[r2SCAN with semicore states] a-InGaO (In:Ga = 1:1), Ga atom (bonded to 4 O at 1.84 to 1.89 Å), quenched structure 2, no defects (remark: such values missed their lab check; a learned potential made the glass): quadrupole coupling C_Q of ⁷¹Ga = 11.1 MHz
[r2SCAN+rVV10] (2×1)-reconstructed Si(001) with all other surface sites left bare, band of the Ge-H stretch of GeH bonded to three Si (one mode per cell) at the reacting site before the step H* + H* → H2(g) (at the two atoms of one dimer (Si-H and Ge-H)), lateral cell size 2.4 nm²: mean length of the stretching bonds = 1.538 Å, Cartesian force constant between the bond's two atoms (along the bond) = 15.1 eV/Å²